Al1 B2 N3 in #38 by rVV10 (remark: doubtful: the cell and its end members may not have kept one structure) → mixing energy relative to BN and AlN in the P-6m2 structure 129.0 meV/atom
Al1 B1 N2 in #38 by r²SCAN+rVV10 (remark: doubtful: the cell and its end members may not have kept one structure) → mixing energy relative to BN and AlN in the P-6m2 structure 214.6 meV/atom